First-principles data

CsAuS₂O₈ in P1̄ by AK13 (remark: doubtful) => hole mass (harmonic mean over directions) 3.740 m_e
LaNiSnSi in Cmcm, sheared by +5.4% between the [100] and [010] axes by r²SCAN => mean distance to the nearest neighbour 2.593 Å, shortest distance from Si to its first shell of neighbours 2.360 Å, longest distance from Si to its first shell of neighbours 2.389 Å